Computed values

Calculations on the aqueous cleavage of the Si-O bond of Si(OH)2F-OSi(OH)3 (a cluster model of SiO2) by F⁻ (3 further explicit waters, etchant at 1 mol/L, associative path) with PBE0-D3(BJ)/SMD//B3LYP-D4 (remark: this method missed its lab check; the change with temperature is unreliable) yield a log10 of the per-bond transition state theory rate in s⁻¹ at 80 °C in 1 M etchant of 2.8.
With PBE0-D3(BJ)/SMD//B3LYP-D4, we obtain for the breaking of the Si–H bond in SiH<sub>3</sub>-H by aqueous OH⁻ (3 further explicit waters, etchant at 1 mol/L, associative path) (remark: this method missed its lab check; the change with temperature is unreliable) a log10 of the per-bond transition state theory rate in s⁻¹ at 80 °C in 1 M etchant of 2.1.
Calculations on the aqueous cleavage of the Ge-O bond of Ge(OH)3-OSiH3 (a cluster model of SiGe's oxide) by HCl (3 further explicit waters, etchant at 1 mol/L, its parts already together, associative path) with r2SCAN-D4/SMD//B3LYP-D4 (remark: this method missed its lab check; the change with temperature is unreliable) yield a common logarithm of the transition-state theory (TST) rate per bond per second with 1 molar pre-associated etchant at 80 °C of 6.2.
With PBE0-D3(BJ)/SMD//B3LYP-D4, we obtain for the H<sub>2</sub>SO<sub>4</sub>-aided reaction of Si(NH<sub>2</sub>)<sub>3</sub>-NH<sub>2</sub> (SiN cluster model) with liquid water to break the Si-N bond (3 further explicit waters, etchant at 1 mol/L, its parts already together, associative path) (remark: this method missed its lab check; the change with temperature is unreliable; ωB97M-V's Si-N barriers are far below those from measured etch rates) a common logarithm of the transition-state theory (TST) rate per bond per second with 1 molar pre-associated etchant at 80 °C of 6.2 and a common logarithm of the transition-state theory (TST) rate per bond per second with 1 molar pre-associated etchant at 160 °C of 7.6.
With PBE0-D3(BJ)/SMD//B3LYP-D4, we obtain for Ge-Ge bond oxidation by HO<sub>2</sub>⁻ in water (Ge cluster model Ge(GeH<sub>3</sub>)<sub>2</sub>(OH)-GeH<sub>3</sub>) (3 further explicit waters, etchant at 1 mol/L, one-step oxidation) (remark: this method missed its lab check; the change with temperature is unreliable; ωB97M-V's barriers for Ge and SiGe are far above those from measured etch rates) a log10 of the per-bond transition state theory rate in s⁻¹ at 80 °C in 1 M etchant of 1.2.
Calculations on the aqueous cleavage of the Sn-O bond of Sn(OH)3-OSn(OH)2CH3 (a cluster model of a tin-oxo resist) by OH⁻ (3 further explicit waters, etchant at 1 mol/L, hydrolysis) with r2SCAN-D4/SMD//B3LYP-D4 (remark: this method missed its lab check; the change with temperature is unreliable; the metal has fewer neighbors than in many solids, so may react far more easily than its film; the metal may hold too few waters; ωB97M-V's barriers on metals are below measured ones; forms with a further bridge, which can be much lower, were left out) yield a log10 of the per-bond transition state theory rate in s⁻¹ at 80 °C in 1 M etchant of 8.7.
With r2SCAN-D4/SMD//B3LYP-D4, we obtain for the aqueous cleavage of the Si-C bond of Si(OH)3-CH2NH2 (a cluster model of a low-k film, as made or after a plasma) by F⁻ (3 further explicit waters, etchant at 1 mol/L, associative path) (remark: this method missed its lab check; the change with temperature is unreliable) a log10 of the per-bond transition state theory rate in s⁻¹ at 80 °C in 1 M etchant of -3.7.
With DLPNO-CCSD(T)/CBS//B3LYP-D4 plus ωB97M-V/SMD solvation, we obtain for Ge(SiH<sub>3</sub>)(OH)<sub>2</sub>-H + HF (Ge-H cleavage in water, SiGe cluster model) (3 further explicit waters, etchant at 1 mol/L, direct path with no adduct) (remark: this method missed its lab check; the change with temperature is unreliable; a lower path may exist; ωB97M-V's barriers for Ge and SiGe are far above those from measured etch rates) a log10 of the per-bond transition state theory rate in s⁻¹ at 80 °C in 1 M etchant of -8.3.
With LC-ωPBE-D3(BJ)/SMD//B3LYP-D4, we obtain for the aqueous-phase oxidation of the silicon–germanium bond in SiH<sub>2</sub>(GeH<sub>3</sub>)-GeH<sub>3</sub> (a model cluster for SiGe) using H<sub>2</sub>O<sub>2</sub> as the oxidant along with HF (3 further explicit waters, etchant at 1 mol/L, its parts already together, one-step oxidation) (remark: this method missed its lab check; the change with temperature is unreliable; ωB97M-V's barriers for Ge and SiGe are far above those from measured etch rates) a common logarithm of the transition-state theory (TST) rate per bond per second with 1 molar pre-associated etchant at 80 °C of -11.2.
Calculations on the cleavage of the In–N bond by aqueous F⁻ in the In(OH)F(H<sub>2</sub>O)-NHIn(OH)<sub>2</sub>(H<sub>2</sub>O) cluster model of InN (3 further explicit waters, etchant at 1 mol/L, a path on which the metal first binds the new group) with r2SCAN-D4/SMD//B3LYP-D4 (remark: this method missed its lab check; the change with temperature is unreliable; the metal has fewer neighbors than in many solids, so may react far more easily than its film; the metal may hold too few waters; ωB97M-V's barriers on metals are below measured ones; forms with a further bridge, which can be much lower, were left out) yield a log10 of the per-bond transition state theory rate in s⁻¹ at 80 °C in 1 M etchant of 3.7.
Calculations on the reaction of H<sub>3</sub>O⁺(aq) with the Al<sub>2</sub>O<sub>3</sub> model cluster AlF<sub>2</sub>(H<sub>2</sub>O)-OAl(OH)<sub>2</sub>(H<sub>2</sub>O) that hydrolyzes the Al–O bond (3 further explicit waters, etchant at 1 mol/L, hydrolysis) with LC-ωPBE-D3(BJ)/SMD//B3LYP-D4 (remark: this method missed its lab check; the change with temperature is unreliable; the metal has fewer neighbors than in many solids, so may react far more easily than its film; the metal may hold too few waters; ωB97M-V's barriers on metals are below measured ones; forms with a further bridge, which can be much lower, were left out) yield a log10 of the per-bond transition state theory rate in s⁻¹ at 80 °C in 1 M etchant of 4.7 and a log10 of the per-bond transition state theory rate in s⁻¹ at 160 °C in 1 M etchant of 6.0.
Calculations on the aqueous cleavage of the Si-O bond of Si-OH at a corner of the cube Si8O12, whose other corners bear H (a cluster model of SiO2) by HF2⁻ (3 further explicit waters, etchant at 1 mol/L, associative path) with PBE0-D3(BJ)/SMD//B3LYP-D4 (remark: this method missed its lab check; the change with temperature is unreliable) yield a log10 of the per-bond transition state theory rate in s⁻¹ at 80 °C in 1 M etchant of 1.8.
With r2SCAN-D4/SMD//B3LYP-D4, we obtain for the aqueous reaction between HF and Si(OH)<sub>3</sub>-CH<sub>2</sub>SiH<sub>3</sub> (a cluster analogue of SiC or SiCO) that breaks the Si–C linkage (no further explicit waters, etchant at 1 mol/L, associative path) (remark: this method missed its lab check; the change with temperature is unreliable) a log10 of the per-bond transition state theory rate in s⁻¹ at 80 °C in 1 M etchant of -8.8.
Calculations on the aqueous cleavage of the B-N bond of B(OH)2-NHB(NH2)2 (a cluster model of boron nitride) by HF with H3O⁺ (3 further explicit waters, etchant at 1 mol/L, its parts already together, associative path) with LC-ωPBE-D3(BJ)/SMD//B3LYP-D4 (remark: this method missed its lab check; the change with temperature is unreliable) yield a common logarithm of the transition-state theory (TST) rate per bond per second with 1 molar pre-associated etchant at 80 °C of 6.7.
Calculations on the aqueous cleavage of the Si-O bond of Si(CH3)3-OSi(OH)3 (a cluster model of a silylated oxide or low-k film) by HF with H3PO4 (3 further explicit waters, etchant at 1 mol/L, its parts already together, direct path with no adduct) with PBE0-D3(BJ)/SMD//B3LYP-D4 (remark: this method missed its lab check; the change with temperature is unreliable) yield a common logarithm of the transition-state theory (TST) rate per bond per second with 1 molar pre-associated etchant at 80 °C of -2.8 and a common logarithm of the transition-state theory (TST) rate per bond per second with 1 molar pre-associated etchant at 160 °C of -1.8.
With PBE0-D3(BJ)/SMD//B3LYP-D4, we obtain for the attack of OH⁻ on Si(CH<sub>2</sub>SiH<sub>3</sub>)<sub>2</sub>F-CH<sub>2</sub>SiH<sub>3</sub> (a cluster representing SiC or SiCO) with Si–C cleavage in water (3 further explicit waters, etchant at 1 mol/L, associative path) (remark: this method missed its lab check; the change with temperature is unreliable) a log10 of the per-bond transition state theory rate in s⁻¹ at 80 °C in 1 M etchant of -4.8.
Calculations on the Si(NH<sub>2</sub>)<sub>3</sub>-NHSiH<sub>3</sub> + H<sub>2</sub>SO<sub>4</sub> reaction in water (Si–N bond breaking, silicon nitride cluster model) (3 further explicit waters, etchant at 1 mol/L, its parts already together, associative path) with PBE0-D3(BJ)/SMD//B3LYP-D4 (remark: this method missed its lab check; the change with temperature is unreliable; probably overstates the barrier, as another protonated group would leave first; ωB97M-V's Si-N barriers are far below those from measured etch rates) yield a common logarithm of the transition-state theory (TST) rate per bond per second with 1 molar pre-associated etchant at 80 °C of 4.1 and a common logarithm of the transition-state theory (TST) rate per bond per second with 1 molar pre-associated etchant at 160 °C of 5.7.
Calculations on the hydrolytic breaking of the Si-Si bond by aqueous acid (H<sub>3</sub>O⁺) in silicon modeled as the cluster Si(SiH<sub>3</sub>)(OH)<sub>2</sub>-SiH<sub>3</sub> (3 further explicit waters, etchant at 1 mol/L, direct path with no adduct) with PBE0-D3(BJ)/SMD//B3LYP-D4 (remark: this method missed its lab check; the change with temperature is unreliable; probably too high, as the hydronium must stay beside the bond) yield a log10 of the per-bond transition state theory rate in s⁻¹ at 80 °C in 1 M etchant of -8.9 and a log10 of the per-bond transition state theory rate in s⁻¹ at 160 °C in 1 M etchant of -6.8.
With LC-ωPBE-D3(BJ)/SMD//B3LYP-D4, we obtain for GeH(SiH<sub>3</sub>)F-H + OH⁻ (aqueous Ge-H cleavage, SiGe cluster model) (3 further explicit waters, etchant at 1 mol/L, associative path) (remark: this method missed its lab check; the change with temperature is unreliable; ωB97M-V's barriers for Ge and SiGe are far above those from measured etch rates) a log10 of the per-bond transition state theory rate in s⁻¹ at 80 °C in 1 M etchant of -3.0.
Calculations on the oxidation of the Ge–Si bond in the SiGe cluster model GeH<sub>2</sub>(SiH<sub>3</sub>)-SiH<sub>3</sub> by Cl<sub>2</sub> in aqueous solution (3 further explicit waters, etchant at 1 mol/L, one-step oxidation) with ωB97M-V/C-PCM//B3LYP-D4 (remark: this method missed its lab check; the change with temperature is unreliable; ωB97M-V's barriers for Ge and SiGe are far above those from measured etch rates) yield a log10 of the per-bond transition state theory rate in s⁻¹ at 80 °C in 1 M etchant of -5.1.
Calculations on the aqueous cleavage of the Si-Si bond of Si(OH)3-SiH2CH3 (a cluster model of carbon-doped silicon) by OH⁻ (3 further explicit waters, etchant at 1 mol/L, associative path) with ωB97M-V/C-PCM//B3LYP-D4 (remark: this method missed its lab check; the change with temperature is unreliable; B3LYP-D4 and ωB97M-V disagree, so the saddle may be misplaced) yield a log10 of the per-bond transition state theory rate in s⁻¹ at 80 °C in 1 M etchant of 6.3.
With LC-ωPBE-D3(BJ)/SMD//B3LYP-D4, we obtain for Si–O bond cleavage in Si(OSiH<sub>3</sub>)F<sub>2</sub>-OSiH<sub>3</sub> (a cluster model of SiO<sub>2</sub>) by HF in aqueous solution (1 further explicit water, etchant at 1 mol/L, associative path) (remark: this method missed its lab check; the change with temperature is unreliable) a log10 of the per-bond transition state theory rate in s⁻¹ at 80 °C in 1 M etchant of 3.6.
Calculations on H<sub>2</sub>PO<sub>4</sub>⁻-assisted hydrolysis of the Si–O bond in Si(OH)<sub>2</sub>F-OSiH<sub>3</sub> (SiO<sub>2</sub> cluster model) in aqueous solution (3 further explicit waters, etchant at 1 mol/L, associative path) with ωB97M-V/C-PCM//B3LYP-D4 (remark: this method missed its lab check; the change with temperature is unreliable) yield a log10 of the per-bond transition state theory rate in s⁻¹ at 80 °C in 1 M etchant of 4.2 and a log10 of the per-bond transition state theory rate in s⁻¹ at 160 °C in 1 M etchant of 3.9.
With r2SCAN-D4/SMD//B3LYP-D4, we obtain for the aqueous cleavage of the Ga-O bond of Ga(OH)2(H2O)-OZn(OH)(H2O)2 (a cluster model of an oxide of In, Ga, Zn or Sn, such as IGZO or ITO) by oxalic acid (3 further explicit waters, etchant at 1 mol/L, a path on which the metal first binds the new group) (remark: this method missed its lab check; the change with temperature is unreliable; rough, as its top isn't a saddle; the metal has fewer neighbors than in many solids, so may react far more easily than its film; the metal may hold too few waters; ωB97M-V's barriers on metals are below measured ones; forms with a further bridge, which can be much lower, were left out) a log10 of the per-bond transition state theory rate in s⁻¹ at 80 °C in 1 M etchant of 6.4.
Calculations on attack by HF<sub>2</sub>⁻(aq) on the SiON model cluster Si(OSiH<sub>3</sub>)(NH<sub>2</sub>)<sub>2</sub>-NHSiH<sub>3</sub> with rupture of the Si–N bond (3 further explicit waters, etchant at 1 mol/L, associative path) with ωB97M-V/C-PCM//B3LYP-D4 (remark: this method missed its lab check; the change with temperature is unreliable; probably overstates the barrier, as another protonated group would leave first; ωB97M-V's Si-N barriers are far below those from measured etch rates) yield a log10 of the per-bond transition state theory rate in s⁻¹ at 80 °C in 1 M etchant of 0.5.
Calculations on the oxidation of the Ge–Ge bond in the germanium cluster model GeH<sub>2</sub>(GeH<sub>3</sub>)–GeH<sub>3</sub> by peracetic acid in aqueous solution (3 further explicit waters, etchant at 1 mol/L, one-step oxidation) with ωB97M-V/C-PCM//B3LYP-D4 (remark: this method missed its lab check; the change with temperature is unreliable; B3LYP-D4 and ωB97M-V disagree, so the saddle may be misplaced; probably too high, as this functional overestimates saddles with a long O-O bond; ωB97M-V's barriers for Ge and SiGe are far above those from measured etch rates) yield a log10 of the per-bond transition state theory rate in s⁻¹ at 80 °C in 1 M etchant of -13.5.
Calculations on the aqueous cleavage of the Al-F bond of [AlF(H2O)4-F]⁺ by F⁻ (3 further explicit waters, etchant at 1 mol/L, a path on which the metal first binds the new group) with PBE0-D3(BJ)/SMD//B3LYP-D4 (remark: this method missed its lab check; the change with temperature is unreliable; ωB97M-V's barriers on metals are below measured ones) yield a log10 of the per-bond transition state theory rate in s⁻¹ at 80 °C in 1 M etchant of 4.0.
Calculations on the aqueous cleavage of the Ge-Sn bond of GeF3-SnH3 (a cluster model of GeSn) by OH⁻ (3 further explicit waters, etchant at 1 mol/L, associative path) with r2SCAN-D4/SMD//B3LYP-D4 (remark: this method missed its lab check; the change with temperature is unreliable) yield a log10 of the per-bond transition state theory rate in s⁻¹ at 80 °C in 1 M etchant of -0.4.
With r2SCAN-D4/SMD//B3LYP-D4, we obtain for Ti-O bond breaking by H2O in the water-solvated TiF<sub>3</sub>-OTi(OH)<sub>3</sub> cluster model of TiO<sub>2</sub> (3 further explicit waters, in pure water, hydrolysis) (remark: this method missed its lab check; the change with temperature is unreliable; the metal has fewer neighbors than in many solids, so may react far more easily than its film; the metal may hold too few waters; ωB97M-V's barriers on metals are below measured ones; forms with a further bridge, which can be much lower, were left out) a log10 of the Eyring rate constant per bond (s⁻¹) in pure water at 80 °C of 4.6 and a log10 of the Eyring rate constant per bond (s⁻¹) in pure water at 160 °C of 5.9.
Calculations on the aqueous wet-etch step in which water, with help from HF, breaks the Si-F bond of the fluorinated SiO<sub>2</sub> model cluster Si(OSiH<sub>3</sub>)<sub>3</sub>-F (3 further explicit waters, etchant at 1 mol/L, associative path) with r2SCAN-D4/SMD//B3LYP-D4 (remark: this method missed its lab check; the change with temperature is unreliable) yield a log10 of the per-bond transition state theory rate in s⁻¹ at 80 °C in 1 M etchant of 0.1.
With PBE0-D3(BJ)/SMD//B3LYP-D4, we obtain for the aqueous cleavage of the B-O bond of B(OH)2-OSi(OH)3 (a cluster model of borosilicate glass) by H2O2 (keeping its O-O bond) (3 further explicit waters, etchant at 1 mol/L, associative path) (remark: this method missed its lab check; the change with temperature is unreliable) a log10 of the per-bond transition state theory rate in s⁻¹ at 80 °C in 1 M etchant of 2.7.
Calculations on the aqueous cleavage of the Si-O bond of Si(OSiH3)3-OH (a cluster model of SiO2) by H2O2 (keeping its O-O bond) (3 further explicit waters, etchant at 1 mol/L, associative path) with r2SCAN-D4/SMD//B3LYP-D4 (remark: this method missed its lab check; the change with temperature is unreliable) yield a log10 of the per-bond transition state theory rate in s⁻¹ at 80 °C in 1 M etchant of 0.3.